{"compound": "melilite-type Ba2ZnGe2O7", "method": "LDA", "calculated bandgap energy [eV]": 3.12}